Computed values

Crystal & System & Theory & Remark & Result \\
\hline
a-InGaZnO$_{4}$ obtained at a quenching rate of 270 K ps⁻¹ & In atom (bonded to 6 O at 2.13 to 2.42 Å), no defects, quench #4 & HSE06 on r2SCAN geometries & such values missed their lab check, which had only other elements; a learned potential made the glass & ¹¹⁵In NMR quadrupolar coupling parameter C_Q -183 MHz \\
a-In–Ga–Zn–O with cation ratio In:Ga:Zn = 2:1:1 & In atom (bonded to 6 O at 2.07 to 2.40 Å), no defects, quench #1 & r2SCAN with semicore states & such values missed their lab check, which had only other elements; a learned potential made the glass & ¹¹⁵In NMR quadrupolar coupling parameter C_Q 283 MHz \\
a-In–Ga–Zn–O with cation ratio In:Ga:Zn = 5:1:3 & In atom (bonded to 5 O at 2.06 to 2.27 Å), no defects, quench #2 & LAK on r2SCAN geometries & such values missed their lab check, which had only other elements; a learned potential made the glass & ¹¹⁵In NMR quadrupolar coupling parameter C_Q 215 MHz \\
a-In–Ga–Zn–O with cation ratio In:Ga:Zn = 3:1:2 & In atom (bonded to 5 O at 2.00 to 2.33 Å), no defects, quench #7 & r2SCAN with semicore states & such values missed their lab check, which had only other elements; a learned potential made the glass & ¹¹⁵In NMR quadrupolar coupling parameter C_Q -333 MHz \\
amorphous In-Zn-O with In:Zn = 1:3 & In atom (bonded to 5 O; 3.27 Å from the defect) at interstitial H (charge -1; as a hydroxyl; nearest metals Zn at 2.2 Å, Zn at 2.4 Å, Zn at 2.4 Å, In at 2.6 Å and Zn at 2.7 Å) & HSE06 on r2SCAN geometries & such values missed their lab check, which had only other elements; a learned potential made the glass; it may ionize in a larger cell; metals trap two of the electrons, and in HSE06 such forms are almost never as stable as charge +1; includes a lasting rearrangement of the glass & ¹¹⁵In NMR quadrupolar coupling parameter C_Q 202 MHz \\
a-In–Ga–Zn–O with cation ratio In:Ga:Zn = 4:2:3 & In atom (bonded to 5 O and 1 H; to 6 O without the defect; 1.94 Å from the defect) at an O vacancy holding one H (charge -1; as H on metal; the missing O was bonded to 2 In and 1 Ga; nearest metals Ga at 1.7 Å, In at 2.1 Å, Zn at 2.7 Å, In at 3.4 Å and Zn at 3.5 Å) & LAK on r2SCAN geometries & such values missed their lab check, which had only other elements; a learned potential made the glass; it may ionize in a larger cell; metals trap two of the electrons, and in HSE06 such forms are almost never as stable as charge +1; includes a lasting rearrangement of the glass & ¹¹⁵In NMR quadrupolar coupling parameter C_Q 173 MHz \\
a-In–Ga–Zn–O with cation ratio In:Ga:Zn = 2:1:2 & In atom (bonded to 5 O at 2.08 to 2.17 Å), no defects, quench #2 & r2SCAN & such values missed their lab check, which had only other elements; a learned potential made the glass & ¹¹⁵In NMR quadrupolar coupling parameter C_Q 185 MHz; asymmetry parameter of the nuclear quadrupole interaction 0.74 \\
a-In–Ga–Zn–O with cation ratio In:Ga:Zn = 10:1:1 & In atom (bonded to 4 O; to 5 O without the defect; 2.05 Å from the defect) at an O vacancy (charge 0; the missing O was bonded to 3 In; nearest metals In at 1.7 Å, In at 2.1 Å, In at 2.1 Å, In at 3.1 Å and In at 3.6 Å) & HSE06 on r2SCAN geometries & such values missed their lab check, which had only other elements; a learned potential made the glass & ¹¹⁵In NMR quadrupolar coupling parameter C_Q 251 MHz \\
amorphous In-Ga-O with In:Ga = 3:1 & In atom (bonded to 6 O; 3.10 Å from the defect) at an O vacancy holding one H (charge +1; as H on metal; the missing O was bonded to 1 In and 2 Ga; nearest metals Ga at 1.8 Å, Ga at 2.2 Å, In at 2.3 Å, In at 3.2 Å and Ga at 3.2 Å) & r2SCAN & such values missed their lab check, which had only other elements; a learned potential made the glass & ¹¹⁵In NMR quadrupolar coupling parameter C_Q -291 MHz; asymmetry parameter of the nuclear quadrupole interaction 0.13 \\
amorphous In-Ga-Zn oxide (In:Ga:Zn = 2:1:3) & In atom (bonded to 5 O; 3.67 Å from the defect) at an O vacancy holding one H (charge +1; as H on metal; the missing O was bonded to 1 In, 1 Ga and 2 Zn; nearest metals Ga at 1.8 Å, Zn at 2.0 Å, Zn at 2.4 Å, In at 2.6 Å and Zn at 3.5 Å) & LAK on r2SCAN geometries & such values missed their lab check, which had only other elements; a learned potential made the glass & ¹¹⁵In NMR quadrupolar coupling parameter C_Q 369 MHz \\
a-In–Ga–Zn–O with cation ratio In:Ga:Zn = 1:1:4 & In atom (with a share of the trapped electrons; neighbours O at 2.10, 2.20, 2.30 and 2.42 Å; nearest metal Zn at 2.58 Å; 3.84 Å from the defect) at interstitial H (charge -1; as a hydroxyl; nearest metals Zn at 2.4 Å, Zn at 2.5 Å, Ga at 2.5 Å, Ga at 2.8 Å and In at 3.2 Å) & HSE06 on r2SCAN geometries & such values missed their lab check, which had only other elements; a learned potential made the glass; it may ionize in a larger cell; metals trap two of the electrons, and in HSE06 such forms are almost never as stable as charge +1; includes a lasting rearrangement of the glass & ¹¹⁵In NMR quadrupolar coupling parameter C_Q -299 MHz; asymmetry parameter of the nuclear quadrupole interaction 0.30 \\
amorphous In-Ga-O with In:Ga = 1:1 & In atom (bonded to 5 O and 1 H; to 6 O without the defect; 1.95 Å from the defect) at an O vacancy holding two H (charge +2; as one H on metal and a hydroxyl; the missing O was bonded to 1 In and 2 Ga; nearest metals In at 2.0 Å, Ga at 2.2 Å, Ga at 2.2 Å, Ga at 3.2 Å and In at 3.3 Å) & HSE06 on r2SCAN geometries & such values missed their lab check, which had only other elements; a learned potential made the glass; the structure isn't a minimum in HSE06 & ¹¹⁵In NMR quadrupolar coupling parameter C_Q 144 MHz \\
amorphous In-Ga-Zn oxide (In:Ga:Zn = 3:1:1) & In atom (bonded to 5 O; 2.68 Å from the defect) at an O vacancy (charge +2; the missing O was bonded to 1 In and 3 Zn; nearest metals Zn at 2.2 Å, Zn at 2.6 Å, In at 2.7 Å, Zn at 2.7 Å and Zn at 3.3 Å) & HSE06 on r2SCAN geometries & such values missed their lab check, which had only other elements; a learned potential made the glass; the sign means little, as η is near 1 & ¹¹⁵In NMR quadrupolar coupling parameter C_Q -314 MHz \\
a-In–Ga–Zn–O with cation ratio In:Ga:Zn = 4:1:1 & In atom (with a share of the trapped electrons; neighbours O at 2.13, 2.14, 2.18 and 2.49 Å; nearest metal In at 2.82 Å; 5.17 Å from the defect) at interstitial H (charge -1; as a hydroxyl; nearest metals In at 2.4 Å, Zn at 2.5 Å, In at 2.5 Å, In at 2.8 Å and In at 2.9 Å) & HSE06 on r2SCAN geometries & such values missed their lab check, which had only other elements; a learned potential made the glass; metals trap two of the electrons, and in HSE06 such forms are almost never as stable as charge +1; includes a lasting rearrangement of the glass; the sign means little, as η is near 1 & ¹¹⁵In NMR quadrupolar coupling parameter C_Q -221 MHz; asymmetry parameter of the nuclear quadrupole interaction 0.93 \\
amorphous In-Zn-O with In:Zn = 2:1 & In atom (bonded to 5 O; 2.84 Å from the defect) at an O vacancy (charge 0; the missing O was bonded to 3 In; nearest metals In at 1.7 Å, In at 1.8 Å, In at 2.8 Å, In at 3.3 Å and In at 3.7 Å) & HSE06 on r2SCAN geometries & such values missed their lab check, which had only other elements; a learned potential made the glass & ¹¹⁵In NMR quadrupolar coupling parameter C_Q 347 MHz \\
In$_{2}$O$_{3}$ in the amorphous state & In atom (bonded to 5 O at 2.07 to 2.24 Å), no defects, quench #3 & HSE06 on r2SCAN geometries & such values missed their lab check, which had only other elements; a learned potential made the glass & ¹¹⁵In NMR quadrupolar coupling parameter C_Q 332 MHz \\